DFT results

Compound; System; Theory; Remark; Result
indium zinc oxide (amorphous, 1 In per 2 Zn); "O atom (neighbours Zn at 1.93 Å (which has 3 O), Zn at 2.01 Å (4 O), In at 2.18 Å (6 O), In at 2.20 Å (5 O); 2.59 Å from the defect) at an O vacancy (charge +2; the missing O was bonded to 3 In and 1 Zn; nearest metals In at 2.2 Å, Zn at 2.2 Å, In at 2.5 Å, In at 2.5 Å and Zn at 3.2 Å)"; HSE06 ΔSCF on r2SCAN geometries; "not checked against measurements; a learned potential made the glass; includes a lasting rearrangement of the glass; without the cell's charged background, about 0.2 eV higher per unit of positive charge"; O 1s BE shift vs. mean O BE of the defect-free film 0.34 eV
amorphous Ga-Zn oxide (Ga:Zn = 2:1); "O atom (of a hydroxyl; neighbours Zn at 2.02 Å (which has 4 O), Zn at 2.11 Å (5 O), Ga at 2.23 Å (4 O); H at 0.967 Å; 0.97 Å from the defect) at interstitial H (charge -1; as a hydroxyl; nearest metals Ga at 2.5 Å, Zn at 2.5 Å, Zn at 2.5 Å, Ga at 3.0 Å and Ga at 3.0 Å)"; r2SCAN ΔSCF; "a learned potential made the glass; metals trap two of the electrons; includes a lasting rearrangement of the glass; without the cell's charged background, about 0.2 eV higher per unit of positive charge"; O 1s BE shift vs. mean O BE of the defect-free film 0.41 eV
indium gallium oxide (amorphous, 2 In per 1 Ga); O atom (neighbours Ga at 1.91 Å (which has 6 O), In at 2.06 Å (5 O), In at 2.12 Å (6 O)), defect-free, melt-quenched sample 5; LAK ΔSCF on r2SCAN geometries; "not checked against measurements; a learned potential made the glass"; O 1s BE shift vs. mean O BE of the defect-free film -0.49 eV
β-Si3N4(0001) termination carrying 6.0 NH2 + 6.0 NH per nm²; "O atom (in C5CrO5; bonded to C; 5.1 Å above the adsorbate-free surface's top heavy atom) of the adsorbed product of the step Cr(CO)6 → Cr(CO)5* + CO, adsorption density 0.67 nm⁻²"; r2SCAN ΔSCF on r2SCAN+rVV10 geometries; "not checked against measurements; the product may have lower forms"; "O 1s core-level shift (CLS) from the line of O bound to C in gas-phase Cr(CO)6 -3.10 eV; O 1s CLS in the initial-state approximation, relative to O bonded to C in isolated Cr(CO)6 molecules -2.26 eV; final-state contribution to the O 1s core-level shift relative to O bonded to C in gas-phase Cr(CO)6 -0.84 eV"
amorphous InGa3Zn2O8 with an amorphous HfO2 overlayer; "O atom (bonded to 3 Ga at 1.93 to 2.04 Å; 3.7 Å from the defect's centre; 4.0 Å into the amorphous InGa3Zn2O8 from the other interface) at an O vacancy with added 2 H (charge +4; 6.2 Å into the amorphous InGa3Zn2O8 from the interface) in a stack"; r2SCAN ΔSCF on HSE06 geometries; "atoms' shifts narrowly missed their lab check; one small model of the interface; includes a wider rearrangement of the stack; atoms move off their sites; the passivant doesn't stay bonded at the defect"; O 1s BE shift vs. the same atom without the defect 0.95 eV
OH-terminated m-HfO2(-111) (terminal OH: 2.3 nm⁻², bridging OH: 2.3 nm⁻²); O atom (bonded to C) of intact adsorbed RuCpEt(CO)2, adsorption density 0.76 nm⁻²; r2SCAN ΔSCF on r2SCAN+rVV10 geometries; not checked against measurements; "core-level O 1s binding-energy shift (relative to O bonded to C in gaseous RuCpEt(CO)2) 0.03 eV; initial-state part of the O 1s shift (relative to O bonded to C in gaseous RuCpEt(CO)2) 0.88 eV; final-state (screening) part of the O 1s shift (relative to O bonded to C in gaseous RuCpEt(CO)2) -0.85 eV"
amorphous InGaZn4O7 with an amorphous Al2O3 overlayer; "O atom (bonded to 3 Al at 1.73 to 1.86 Å; 2.7 Å from the defect's centre; 4.4 Å into the amorphous Al2O3 from the interface) at an O vacancy with added H (charge +3; 2.6 Å into the amorphous Al2O3 from the interface) in a stack"; r2SCAN ΔSCF on HSE06 geometries; "atoms' shifts narrowly missed their lab check; one small model of the interface; includes a wider rearrangement of the stack; atoms move off their sites; the passivant doesn't stay bonded at the defect"; O 1s BE shift vs. the same atom without the defect 1.53 eV
α-cristobalite SiO2(101) slab terminated by 2.4 Me3SiO and 2.4 OH groups per nm² of surface; "O atom (in a molecule with no bond to the surface; bonded to H and C; donating an H bond to O) of intact adsorbed tBuCOOH, adsorption density 0.61 nm⁻²"; r2SCAN ΔSCF on r2SCAN+rVV10 geometries; "not checked against measurements; one of several forms of this termination; at best metastable, as a reacted form is lower"; "core-level O 1s binding-energy shift (relative to O bonded to H and C in gaseous tBuCOOH) -1.36 eV; initial-state part of the O 1s shift (relative to O bonded to H and C in gaseous tBuCOOH) -0.23 eV; final-state (screening) part of the O 1s shift (relative to O bonded to H and C in gaseous tBuCOOH) -1.13 eV"
non-crystalline In–Ga–Zn oxide with [In]:[Ga]:[Zn] = 1:3:6; "O atom (neighbours Ga at 1.94 Å (which has 4 O), Zn at 2.00 Å (4 O), Zn at 2.05 Å (3 O), Zn at 2.10 Å (3 O); 2.64 Å from the defect) at interstitial H (charge -1; as H on metal; nearest metals Zn at 1.6 Å, Zn at 1.7 Å, Zn at 2.9 Å, Zn at 3.1 Å and Zn at 3.2 Å)"; HSE06 ΔSCF on r2SCAN geometries; "not checked against measurements; a learned potential made the glass; usually not the lowest form at this charge; includes a lasting rearrangement of the glass; without the cell's charged background, about 0.2 eV higher per unit of positive charge"; O 1s BE shift vs. mean O BE of the defect-free film 0.11 eV
non-crystalline In–Ga–Zn oxide with [In]:[Ga]:[Zn] = 3:1:1; O atom (neighbours In at 2.04 Å (which has 4 O), In at 2.05 Å (6 O), In at 2.10 Å (5 O)), defect-free, melt-quenched sample 6; r2SCAN ΔSCF; "not checked against measurements; a learned potential made the glass"; O 1s BE shift vs. mean O BE of the defect-free film 0.25 eV
Al2O3-covered 4H-SiC(0001); "O atom (bonded to 4 Al at 1.87 to 2.20 Å; 4.7 Å from the defect's centre; 4.0 Å into the amorphous Al2O3 from the interface at the C face (000-1) of 4H-SiC) at an O vacancy (charge +2; 1.8 Å into the amorphous Al2O3 from the interface at the C face (000-1) of 4H-SiC) in a stack"; HSE06 ΔSCF; "atoms' shifts narrowly missed their lab check; one small model of the interface; includes a wider rearrangement of the stack; atoms move off their sites"; O 1s BE shift vs. the same atom without the defect 1.83 eV
amorphous In-Ga-Zn oxide (In:Ga:Zn = 2:1:1); "O atom (neighbours Ga at 1.80 Å (which has 4 O), Ga at 1.89 Å (5 O), In at 2.13 Å (6 O); 3.46 Å from the defect) at an O vacancy holding one H (charge +1; as H on metal; the missing O was bonded to 1 In, 2 Ga and 1 Zn; nearest metals Ga at 1.8 Å, Zn at 1.8 Å, In at 2.2 Å, Ga at 2.9 Å and In at 3.7 Å)"; LAK ΔSCF on r2SCAN geometries; "not checked against measurements; a learned potential made the glass; without the cell's charged background, about 0.2 eV higher per unit of positive charge"; O 1s BE shift vs. mean O BE of the defect-free film -0.29 eV